compound & system & functional & remark & C_Q(¹⁷O) [MHz] \\
\hline
amorphous InGaZnO₄ with a low mass density of 4.75 g cm⁻³ & O atom (bonded to 2 Ga and 1 Zn at 1.87 to 2.03 Å), defect-free, melt-quenched sample 5 & LAK on r²SCAN geometries & such values missed their lab check; a learned potential made the glass; the sign means little, as η is near 1 & 4.90 \\